First-principles data

Compound  Space group  Functional  avg. distance from Lu to its 8 NNs [Å]
Cu2Lu2O5  C2/m  DFT-r2SCAN  2.382
W6Lu3LaO24  P1  DFT-r2SCAN  2.340
SrLu2F8  C2/m  DFT-HSE06  2.243